Simulation summary

Crystal; Space group; System; Functional; Result
KTl2PdCl5; #123; -; r²SCAN+rVV10; "ρ 4.73 g/cm3; energy relative to competing phases 47 meV per atom; cohesion energy 3.12 eV atom⁻¹"
Ba2Ir3B2; #166; NM calculation; r2SCAN; "ρ 11.46 g/cm3; cohesion energy 5.76 eV atom⁻¹; D(EF) 0.47 per eV per atom"
FeWCl6; #15; -; r²SCAN+U+rVV10; "ρ 3.89 g/cm3; energy relative to competing phases -10 meV per atom"
cubic perovskite RbHgF3; -; -; r2SCAN; "ρ 6.09 g/cm3; energy relative to competing phases 11 meV per atom; cohesion energy 2.93 eV atom⁻¹"